Computed values

formula	space group	system	functional	remark	result
corundum-type gallium oxide	-	La substituting for Ga	DD-RSH-CAM	less sure for a partly filled d or f shell; the host's gap may be too wide	(3+/1+) thermodynamic transition level above the valence band edge 1.32 eV; (3+/1+) thermodynamic transition level below the conduction band edge 4.59 eV; (1+/0) thermodynamic transition level above the valence band edge 1.63 eV; (1+/0) thermodynamic transition level below the conduction band edge 4.27 eV
amorphous oxide with a metal composition of In:Ga:Zn = 4:2:3	-	In atom (neighbours O at 2.08, 2.12, 2.13, 2.24 and 2.25 Å; nearest metal Ga at 3.19 Å; 2.34 Å from the defect) at an O vacancy (charge +2; the missing O was bonded to 2 In and 1 Ga; nearest metals In at 2.3 Å, In at 2.3 Å, Ga at 2.4 Å, Zn at 2.6 Å and Zn at 3.4 Å)	HSE06 ΔSCF on r2SCAN geometries	not checked against measurements; a learned potential made the glass; without the cell's charged background, about 0.2 eV higher per unit of positive charge	In 3d core-level binding energy shift relative to the In average in the defect-free film 0.69 eV
*AlHI → *AlH + *I over Mo(110)	-	-	r2SCAN+rVV10//rev-vdW-DF2	the same calculation in rev-vdW-DF2 missed its lab check; an adsorbate has partly split	transition-state energy relative to the adsorbed reactant 0.04 eV
one Ni atom on free-standing pristine monolayer InSe	-	at its deepest site	r2SCAN+rVV10	-	distance of the atom from the monolayer mid-plane 0.45 Å; q_Bader(Ni) -0.33 e; Hirshfeld magnetic moment of Ni 0.00 μ_B; spin moment of the whole cell (N↑ − N↓) 0 μ_B; minimum Ni–In separation 2.54 Å; minimum Ni–Se separation 2.58 Å
gas-phase dissociative electron attachment e⁻ + SiCl3(OSiMe3) → SiCl3 + OSiMe3⁻	-	-	r2SCAN-D4//ωB97X-D3(BJ)	not checked against measurements	thermochemical reaction threshold ΔE(0 K) 2.77 eV
gaseous AsOCl2	-	name: dichlorooxoarsenic	ωB97X-D3(BJ)	-	Hirshfeld partial charge on arsenic 0.46 e; Hirshfeld partial charge on oxygen -0.30 e; Hirshfeld charge per Cl atom -0.08 e; Hirshfeld spin population on the As atom 0.33; Hirshfeld spin population on the O atom 0.41; per-atom Cl Hirshfeld spin population 0.13
amorphous HfO₂ with 6.7×10¹⁴ OH/cm²	-	reaction O-H* + HfCp(NMe2)3 → O-Hf(C5H5)(NMe2)2* + HNMe2 (HfCp(NMe2)3 = (cyclopentadienyl)tris(dimethylamido)hafnium) at a full inhibitor layer of (dimethylamino)trimethylsilane (bound by SiMe3(NMe2) + H* → SiC3H9* + C2H7N; 2.5 per nm²), surface cell area 1.19 nm²	r2SCAN+rVV10	not checked against measurements; a surface atom is drawn up, over an unknown barrier; an unconfirmed saddle; one patch of a glass that a learned potential made	transition-state energy relative to the separated reactants 1.21 eV; activation barrier relative to the adsorbed state 2.07 eV; shift of the transition-state energy by the inhibitor, inhibited less uninhibited surface, each at its best site 2.94 eV
reaction N(CH₃)₂* + N₂H₄* → HN(CH₃)₂* + NH₂NH* on the N/Ti-terminated TiN(100) surface	-	-	harmonic transition-state theory on rev-vdW-DF2	this method missed its lab check on barriers; a lower minimum than the products' lies just after the saddle	log10 of the site-normalized backward rate constant in s⁻¹ at unit coverages, 300 °C 11.1
amorphous InGaZnO4	-	Ga atom (bonded to 4 O; 3.36 Å from the defect) at an O vacancy holding two H (charge 0; as two H on metals; the missing O was bonded to 3 In and 1 Ga; nearest metals Ga at 1.7 Å, In at 2.1 Å, In at 2.3 Å, In at 2.6 Å and Zn at 3.4 Å)	r2SCAN meta-GGA	such values missed their lab check; a learned potential made the glass	nuclear quadrupole coupling constant C_Q of ⁷¹Ga 16.4 MHz; quadrupolar asymmetry 0.69
SiHF_ad → SiH_ad + F_ad on δ-Ni₂Si (100) (Ni-terminated, axes b < a < c)	-	-	harmonic transition-state theory on RPBE//rev-vdW-DF2	-	log10 kf(200 °C) in s⁻¹ -2.4; log10 kf(300 °C) in s⁻¹ 0.2; log10 kf(400 °C) in s⁻¹ 2.1; log10 of the site-normalized backward rate constant in s⁻¹ at unit coverages, 300 °C 5.2
AlH₃(ads) on IrAl(110) with Al/Ir termination	-	-	r2SCAN+rVV10//rev-vdW-DF2	the same calculation in rev-vdW-DF2 missed its lab check; a bond is so stretched that an adsorbate may be little more than its pieces	surface binding energy of the adsorbate, Eb (negative if bound) -4.31 eV; energy of formation from Al(s) and H₂(g) -2.77 eV
rutile-type TiO₂ with 2 substitutional Al on the Ti sublattice and 1 vacancy on the O sublattice per 8-formula-unit cell	-	(101) epilayer, -1% biaxial strain, most stable atomic arrangement identified, sp. gr. P1	r2SCAN+rVV10	not checked against measurements	average Al bond length 1.866 Å; minimum bond length around Al 1.781 Å; ECN of Al 5.4; greatest distance of any Al atom from its ideal site 0.29 Å; average Ti bond length 1.922 Å; minimum bond length around Ti 1.749 Å
*SiH₂Br₂ → *SiH₂Br + *Br over W(110)	-	-	optB88-vdW//rev-vdW-DF2	not checked against measurements	ΔrE for separately adsorbed species -0.98 eV
*CHCHCCH → *CHCCHC + *H over Ru(101̄1)	-	-	harmonic transition-state theory on r2SCAN+rVV10//rev-vdW-DF2	the same calculation in rev-vdW-DF2 missed its lab check on barriers	log10 kf(200 °C) in s⁻¹ 8.9; log10 kf(300 °C) in s⁻¹ 9.6; log10 kf(400 °C) in s⁻¹ 10.2; log10 of the site-normalized backward rate constant in s⁻¹ at unit coverages, 300 °C 5.3
4H-silicon carbide	P6₃mc	Nb substituting for C, 4H, C k site, +1 charge state, off-center Nb	PBEsol (partly with r2SCAN force constants) + T-matrix	not checked against measurements; the defect's scattering is probably a little low; a weak resonance can come from the cell's size; from a small supercell, whose images affect the defect strongly	resonant frequency of phonon–defect scattering 3.8 THz
Pca21-phase ZrO₂ with Ge on 6.25% of cation sites, the Ge dopants taking adjacent cation planes normal to the polar phase's c axis in succession	-	zero stress, Zr₃₀Ge₂O₆₄ supercell, homogeneous switching via Pbcm with O atoms crossing the cation planes	HSE06 on r2SCAN+rVV10 geometries	not checked against measurements	ΔEsw (switching barrier) 189.1 meV per formula unit
aqueous-phase Si–H bond breaking induced by OH⁻ in the Si(GeH₃)₃–H cluster representing SiGe	-	associative pathway, 3 additional explicit waters, etchant concentration 1 mol/L	ωB97M-V/SMD//B3LYP-D4	this method missed its lab check; in ωB97M-V/SMD it lies below a neighboring minimum, so is no barrier from that side	ΔG‡ for H transfer via TS3 measured from the separated reactants at 25 °C 62.3 kJ/mol
B3-type AlN with cation-site occupancies of 25% Ca and 25% Hf	-	zero stress, one Al₂₄Ca₁₂Hf₁₂N₄₈ special quasirandom structure (SQS)	HSE06 on r2SCAN+rVV10 geometries	not checked against measurements	VBO vs. wurtzite phase, anion-site alignment -0.05 eV; CBM relative to wurtzite CBM (aligned at the anions) -0.40 eV
amorphous oxide with a metal composition of In:Ga:Zn = 1:4:1	-	O atom (neighbours Ga at 1.81 Å (which has 4 O), Ga at 1.84 Å (4 O), Ga at 2.01 Å (5 O); 2.26 Å from the defect) at an O vacancy holding one H (charge +1; as H on metal; the missing O was bonded to 3 Ga; nearest metals Ga at 1.8 Å, Ga at 2.0 Å, Ga at 2.1 Å, Ga at 2.8 Å and Ga at 3.4 Å)	r2SCAN ΔSCF	not checked against measurements; a learned potential made the glass; without the cell's charged background, about 0.2 eV higher per unit of positive charge	O 1s core-level binding energy shift relative to the O average in the defect-free film 0.54 eV
amorphous In-Zn-O with In:Zn = 1:5	-	Zn atom (bonded to 4 O; 3.72 Å from the defect) at interstitial H (charge -1; as H on metal; nearest metals Zn at 1.6 Å, Zn at 1.7 Å, Zn at 2.7 Å, Zn at 2.8 Å and In at 2.8 Å)	r2SCAN meta-GGA	not checked against measurements; a learned potential made the glass; usually not the lowest form at this charge; without the cell's charged background, about 0.2 eV higher per unit of positive charge; with the core hole its sign may differ	initial-state Zn 1s core-level shift (CLS) from the mean Zn binding energy in the defect-free film -0.12 eV; Zn 1s binding energy shift without final-state effects, relative to the same atom in the absence of the defect -0.37 eV
adsorbed CHF₃ on alpha-quartz SiO₂(0001), 9.7 geminal SiOH/nm²	-	undissociated, 0.70 molecules/nm²	r2SCAN+rVV10	-	Bader charge on the adsorbate (net, positive for electron loss) -0.01 e; vacuum level shift ΔE_vac due to adsorption -0.01 eV
clean NiAl(110) surface	-	O atom (in C5O5W; bonded to C; one of 4 alike) of reacted W(CO)6 (split into C5O5W (on Al and Ni) and CO (on Ni)), adsorbed at an areal density of 1.08/nm²	RPBE ΔSCF on r2SCAN+rVV10 geometries	its lab check passed, but had no case like this; other products may be lower	O 1s BE (vs. EF, one-point calibration to experiment) 532.35 eV
surface obtained by adding 0.8 HF units per nm² to clean Si(100) with p(2×2) dimer buckling	-	recoil ejection of SiF from the surface, single trajectory, recoil energy 8.317 eV, whole SiF group kicked along the outward surface normal, 3 Si–Si bonds to the surface, group's Si atom 1.49 Å below the topmost atom, 1.18 nm² cell, 0 K	r2SCAN molecular dynamics	-	change in SiF height from 0 to 103.3 fs 3.52 Å; change in SiF height from 0 to 130.3 fs 4.02 Å; change in SiF height from 0 to 161.8 fs 4.52 Å
an adlayer of atomic H on Si-terminated IrSi(011) (axes b < a < c)	-	1.57 nm² cell	r2SCAN+rVV10//rev-vdW-DF2	not checked against measurements; lies above a mixture of thinner and denser layers in rev-vdW-DF2	average formation energy per adsorbate with respect to H₂ gas, 2.5 adsorbates/nm² -0.58 eV